Compound & Symmetry & Case & Functional & Result \\
\hline
SbSeS$_{5}$ & P1 & free holes & r²SCAN + SOC & 600 K Seebeck coefficient when doped to 1e+18 carriers per cubic centimeter 733 uV/K; 600 K Seebeck coefficient when doped to 1e+19 carriers per cubic centimeter 535 uV/K; 600 K Seebeck coefficient when doped to 1e+20 carriers per cubic centimeter 336 uV/K; 600 K Seebeck coefficient when doped to 1e+21 carriers per cubic centimeter 136 uV/K \\
TiSnO$_{4}$ & Cmmm & - & r²SCAN & B 217 GPa \\
K2Co(CO3)2·4H2O & P21/c & - & r²SCAN+U+rVV10 and HSE06 & ε$_{s}$ 5.6 \\
Na$_{4}$OBr$_{2}$ & I4/mmm & - & r²SCAN & clamped-ion dielectric permittivity ε(∞) 2.79; ionic contribution to the dielectric constant 5.39; real part of the refractive index 1.67; linear birefringence 0.003; below-bandgap Fresnel reflectance 0.063; electronic polarizability volume 13.3 Å³ per formula unit \\